Compound  Space group  System  Method  Remark  Result
the gas-phase dissociative ionization e⁻ + MoCpH(CO)2 → MoCp(CO)2⁺ + H + 2 e⁻  -  -  PBE0-D3(BJ)//ωB97X-D3(BJ)  not checked against measurements; a ground state's spin is unsure  0 K thermochemical limit for the reaction 9.54 eV
amorphous HfSiO4  -  reaction Hf-O + NH3 → Hf-NH2 + H-O of one molecule with one Hf-O bond, at one 1.93 Å bond picked for a low transition state, with the attacked Hf bonded to 6 O, and the leaving O to 2 Hf at an angle of 144° to the bond  r2SCAN+rVV10  this method missed its lab check on reaction energies; a learned potential made the glass; other bonds change too; the search is unsure in glasses with a metal; the attacked bond doesn't fully break  Δ_rG at 25 °C and gas partial pressures of 1 bar each -0.37 eV; Δ_rG at 400 °C and gas partial pressures of 1 bar each 0.26 eV; Δ_rG at 900 °C and gas partial pressures of 1 bar each 1.05 eV
GeCl₄ on α-cristobalite SiO₂(101) with 2.4 trimethylsiloxy and 2.4 OH groups per nm²  -  molecularly adsorbed at 0.61 per nm²  HSE06-D3//r2SCAN+rVV10  not checked against measurements; distant slab atoms move, so it may depend on the cell's size; one of several forms of this termination  E_ad (negative values indicate attraction to the surface) -0.48 eV
Zr₂Si  I4/mcm, No. 140  silicon-on-zirconium-site plus zirconium monovacancy pair  r2SCAN meta-GGA  not checked against measurements; its lowest form is Si vacancy plus 2 × Si on Zr's site; a lower path may exist; uses lower magnetic states in which it wasn't relaxed  migration volume in the basal plane 11.7 Å3; harmonic TST attempt frequency (Vineyard) for basal-plane hops 1.2 THz; unstable-mode frequency (magnitude) at the saddle point for a jump in the ab plane 2.3 THz
reaction [Pt(H₂O)₄]²⁺ ⇌ [Pt(OH)(H₂O)₃]⁺ + H⁺ in aqueous solution  -  -  ωB97M-V/SMD//B3LYP-D4 with 12 explicit outer waters plus a DLPNO-CCSD(T) correction found without them  the same calculation in ωB97M-V/SMD missed its lab check; the method's mean absolute error on like measurements is 1.9 log units  pK_a at 25 °C 1.3
Ba-doped tetragonal (P42/nmc) ZrO₂ with Ba on 3.12% of cation sites and compensating vacancies on 1.56% of O sites  -  in-plane lattice fixed to the polar phase's (001) plane at -3% biaxial strain, most stable orientation of this phase, one Zr₃₁BaO₆₃ special quasirandom structure  r2SCAN+rVV10  -  density 6.203 g/cm^3; effective IR-active phonon frequency 213 cm^-1
the gas-phase reaction ScPh3 → ScPh2 + Ph  -  -  a collision-limit estimate on PBE0-D3(BJ)  not checked against measurements  log10 of the upper limit to the high-pressure-limit rate constant (s⁻¹) at 200 °C -16.6; log10 of the upper limit to the high-pressure-limit rate constant (s⁻¹) at 300 °C -10.2; log10 of the upper limit to the high-pressure-limit rate constant (s⁻¹) at 400 °C -5.7
surface-hydroxylated anatase TiO₂(001) (4.7 OH_t/nm²)  -  C atom (in C5H16NSi, which has no bond to the surface; bonded to 3 H and Si; C-Si 1.85 Å; one of 2 alike) of reacted SiMe3(NMe2) (turned into C5H16NSi (with H from the slab, with no bond to the surface)), adsorbed at a surface density of 0.78 × 10¹⁴ per cm²  PBEsol ΔSCF on r2SCAN+rVV10 geometries  its lab check passed, but had no case like this; the real surface's full reconstruction is left out; other products may be lower  C 1s binding energy (referenced to the vacuum level of the adsorbate-free surface, calibrated to one measured line) 290.31 eV